compound & system & method & remark & result \\
\hline
otherwise H-covered Si(001)-2×1 & reaction SiH2Cl2(g) → SiH2Cl* + Cl* (dissociative adsorption) at the two atoms of one dimer (bare Si and bare Si), 2.36 nm² cell & HSE06-D3(BJ)//r²SCAN+rVV10 with a ωB97M-V cluster correction & r2SCAN+rVV10 missed its lab check on barriers & activation barrier from the adsorbed state 0.10 eV; transition-state energy relative to the separated reactants -0.43 eV; ΔE‡_rev 2.07 eV; ΔE‡_overall, largest rise from any state to a subsequent one 0.10 eV \\
alpha-cristobalite SiO₂ (101) surface, single silanol coverage 4.9 /nm² & reaction O-H* + HfCp(NMe2)3 → O-Hf(C5H5)(NMe2)2* + HNMe2 (first ligand exchange), periodic surface cell, 1.63 nm² & r²SCAN+rVV10 & this method missed its lab check on barriers; a lower path may exist & activation barrier from the adsorbed state 0.06 eV; transition-state energy relative to the separated reactants -1.04 eV; ΔE‡_rev (adsorbed products) 1.22 eV; overall reaction barrier, maximum energy rise from any state to a subsequent state, including product desorption 0.71 eV \\
amorphous Si3N4 with 4.3 NH2 and 4.3 NH per nm² & etch step (*N)Si(OH)3 + H2O(g) → *NH + Si(OH)4(g) (H2O breaking the last Si-N back bond; once the site has reacted with 2 H2O), at the Si that starts bonded to O at 1.62, O at 1.64, O at 1.64 and N at 1.75 Å, whose 1.75 Å bond breaks, 1.16 nm² cell & r²SCAN+rVV10 & this method missed its lab check on barriers; its edge-sharing tetrahedra may be unusually reactive; one patch of a glass that a learned potential made; one site of one small amorphous model; the surface is metastable, as it has a lower form & energy barrier from the adsorbed reactants to the transition state 1.57 eV; transition-state energy relative to the separated reactants 1.06 eV; ΔE‡_rev (adsorbed products → TS) 2.21 eV \\
clean Si(001)-(2×1) surface with a nearby C atom in the nearest equivalent top site without a bond to the reaction site & reaction SiH2Cl2(g) → SiHCl2* + H* (dissociative adsorption) at the two atoms of one dimer (bare Si and bare Si), periodic surface cell, 2.36 nm² & r²SCAN+rVV10 & this method missed its lab check on barriers & activation barrier from the adsorbed state 0.19 eV; transition-state energy relative to the separated reactants -0.26 eV; ΔE‡_rev 2.23 eV; ΔE‡_overall, largest rise from any state to a subsequent one 0.19 eV \\